[PBEsol] AlGaAu₂Y (P4/nmm): electronic DOS in a window of about ±0.4 eV centered on the Fermi energy = 0.451 states/eV per atom
[SCAN] Pt₂Ru₃ (I4/mmm), neutral platinum-site vacancy (VPt), 25 atoms per supercell: electronic DOS in a window of about ±0.4 eV centered on the Fermi energy = 1.014 states/eV per atom
[MACE-MPA-0 (machine-learned potential)] Ni₁₀PtPdFe₄ (P2/m): S-wave velocity of the polycrystalline material = 3.127 km/s, Debye temperature ΘD from the average sound velocity = 456.4 K
[HSE06] Pd2CuSn (P4/mmm): electronic DOS in a window of about ±0.4 eV centered on the Fermi energy = 0.337 states/eV per atom
[HSE06] Ta2NbN3 (P63/mmc): electronic DOS in a window of about ±0.4 eV centered on the Fermi energy = 0.198 states/eV per atom
[r2SCAN+rVV10] Ta₂CN (Cmc2₁): electronic DOS in a window of about ±0.2 eV centered on the Fermi energy = 0.504 states/eV per atom
[optB88-vdW] Hf₂N (Pnnm), (010)-oriented surface, 13.6 Å thin film: electronic DOS in a window of about ±0.2 eV centered on the Fermi energy = 0.660 states/eV per atom
[HSE06] MnSrTeO₆ (P312): calculated largest eigenvalue gap in the neighborhood of the Fermi level = 3.965 eV, calculated E_LUMO − E_HOMO = 3.965 eV, maximum site-projected spin moment = 2.765 μB